Crystal & Symmetry & Method & Cell volume per atom [Å3/atom] \\
\hline
EuI6Pb2 & P-31m & r²SCAN+rVV10 & 43 \\